Simulation summary

RPBE//rev-vdW-DF2 gives the SiF<sub>2</sub>I<sub>2</sub> adsorbate on the Si termination of HfSi(210) (axis convention b < c < a) (remark: the same calculation in rev-vdW-DF2 missed its lab check on binding energies; an adsorbate has partly split) a harmonic Gibbs free energy of adsorption at 10 Pa and 200 °C of 0.61 eV, a harmonic Gibbs free energy of adsorption at 10 Pa and 300 °C of 0.87 eV and a harmonic Gibbs free energy of adsorption at 10 Pa and 400 °C of 1.12 eV.

r2SCAN+rVV10 gives the reaction N-SiH2(NHtBu)* + H → N-SiH(NHtBu)* + H2 (hydrogen abstraction by a radical; following N-H* + SiH2(NHtBu)2 → N-SiH2(NHtBu)* + tBuNH2; the grafted Si is bonded to one NH of the surface) on β-Si<sub>3</sub>N<sub>4</sub>(0001) terminated with 6.0 NH<sub>2</sub> and 6.0 NH groups per nm² (1.50 nm² surface cell) (remark: charges from the smooth valence density) an atoms-in-molecules (Bader) charge on the reacting silicon in the activated complex of 2.87 e.

HSE06-D3(BJ)//r2SCAN+rVV10 gives the ligand transfer Cl* + Al(CH3)3 → CH3* + AlCl(CH3)2, which hands CH3 to a top Cu atom (originally bonded to 3 Cl) on CuCl(110) (surface unit cell of 1.60 nm²) (remark: not checked against measurements; the whole slab distorted, so it may not be the real surface) an E<sub>ads</sub> before reaction (negative = bound) of -0.86 eV and a reaction energy with the surface in its lowest-energy configuration found, separated reactants to separated products of -0.03 eV.

HSE06 on r2SCAN geometries gives an O atom (neighbours Ga at 1.92 Å (which has 3 O), Zn at 1.93 Å (4 O), In at 2.17 Å (6 O), In at 2.50 Å (4 O); 2.44 Å from the defect) at an O vacancy holding one H (charge -1; as H on metal; the missing O was bonded to 2 In and 2 Ga; nearest metals In at 1.6 Å, In at 2.1 Å, Ga at 2.2 Å, Ga at 2.3 Å and Zn at 3.4 Å) in amorphous In-Ga-Zn-O (In:Ga:Zn = 2:3:1) (remark: such values missed their lab check; a learned potential made the glass; metals trap two of the electrons, and in HSE06 such forms are almost never as stable as charge +1) a C_Q(¹⁷O) of -2.68 MHz and an electric-field-gradient (EFG) asymmetry η of 0.89.

HSE06 + one-dimensional multiphonon theory predicts that a complex of Al on the Si site and Sn on the Si site in α-quartz silica in P3<sub>2</sub>21, No. 154 (total magnetic moment 2 μB for q = +1 and 1 μB for q = 0, metastable configuration at q = 0) (remark: from an extrapolated curve; such values missed their lab check badly, and real capture can be far faster) has a hole-capture cross section of the 0 charge state at 300 K, direct multiphonon process of 1.1e-17 cm², a hole-capture cross section of the 0 charge state at 150 K, direct multiphonon process of 5.1e-19 cm², a hole-capture cross section of the 0 charge state at 450 K, direct multiphonon process of 3.8e-17 cm², a nonradiative hole capture coefficient at 300 K, direct multiphonon emission, for a centre initially in charge state 0 of 6.1e-11 cm³/s and an apparent activation energy E<sub>σ</sub> for hole capture at charge 0, from the cross-section near 300 K of 0.09 eV.

HISS predicts that a complex of a S substitutional and a Se substitutional in diamond cubic silicon in Fd-3m, No. 227 (total magnetic moment 1 μB for q = +1 and 0 μB for q = 0) (remark: depends on the cell's size; such values missed their lab check) has a full width at half maximum of the emission band at 0 K for electron capture at charge +1 of 0.04 eV and a FWHM at 0 K of the luminescence from hole capture by a centre of charge 0 of 0.04 eV.

r2SCAN+rVV10 predicts that the band of the symmetric C-H stretch of CH3 bonded to Ir (one mode per cell) at the reacting site before the step Me* + H* → CH4 (earlier: CH4 dissociates at a bond to H) on pristine Ir(111) (1.0 nm² supercell) (remark: not checked against measurements) has an out-of-plane IR intensity per cell of 4.4 km/mol.

harmonic transition-state theory on RPBE//rev-vdW-DF2 predicts that the elementary step *CH<sub>3</sub>OH → *CH<sub>3</sub>O + *H on tetragonal-phase MoSi<sub>2</sub>(110) with mixed Mo/Si termination has a log10(k<sub>1</sub>/s⁻¹), forward step, T = 200 °C of 3.9, a log10(k<sub>1</sub>/s⁻¹), forward step, T = 300 °C of 5.4, a log10(k<sub>1</sub>/s⁻¹), forward step, T = 400 °C of 6.5, a lg(k<sub>rev</sub>/s⁻¹) at 300 °C, site-normalised, unit coverages of 1.4 and a log₁₀ of the surface reaction probability per collision from the gas phase at 300 °C of -8.8.

DFT-HSE06 predicts that Cu on the B site in c-boron arsenide (total magnetic moment 2 μB for q = 0 and 1 μB for q = -1) (remark: the spin is unsure; such values missed their lab check) has a full width at half maximum of the emission band at 0 K for electron capture at charge 0 of 0.12 eV.

RPBE on rescaled rev-vdW-DF2 geometries gives substitutional Nb on one Si site 3.2 Å below the Si-terminated Mo<sub>3</sub>Si(110) surface (remark: the same calculation in rev-vdW-DF2 missed its lab check on pure metals) an E<sub>sub</sub> (Nb replacing Si, solid Nb and Si as references) of 1.89 eV.

RPBE//r2SCAN+rVV10 predicts that the etch reaction LaCl3(s) + Htfac(g) → LaCl2(tfac)(g) + HCl(g) (tfac = trifluoroacetylacetonate) of bulk crystalline LaCl<sub>3</sub> in P63/m (remark: only r2SCAN+rVV10 has a lab check's verdict) has an overall ΔE per removed atom of 1.11 eV.

DFT-r2SCAN predicts that K on the Y site in rhombohedral yttrium oxyfluoride has a Q<sub>Bader</sub>(K), q = +2 of 0.86 e, a Q<sub>Bader</sub>(K), q = +1 of 0.84 e, a Q<sub>Bader</sub>(K), q = -1 of 0.84 e and a Q<sub>Bader</sub>(K), q = -2 of 0.83 e.